{"compound": "B4 ZnO", "system": "point defect Ni_i, defect conc. 1E20/cm3, q = +2, 2 unpaired e⁻, excl. free-carrier scattering", "method": "HSE06 (partly with r2SCAN force constants) + T-matrix and Boltzmann transport", "remark": "the same calculation in r2SCAN missed its lab check on dopants that give free carriers; the defect's scattering is probably a little low; leaves out scattering by the defect's spin or reorientation; the longest shear waves are probably too slow", "average phonon-defect scattering rate at 0.5 THz due to force-constant changes only [ns⁻¹]": 0.026, "average phonon-defect scattering rate at 1 THz due to force-constant changes only [ns⁻¹]": 0.44}